Q: What does hybrid DFT (HSE06) give for Ti incorporated on the Hf site in Hf18.18Si18.18N18.18O45.45 glass (at.%) (site-averaged) (remark: this method failed its lab check in oxides; a learned potential made the glass)?
A: The effective correlation energy U for charge state -1 is 1.38 eV.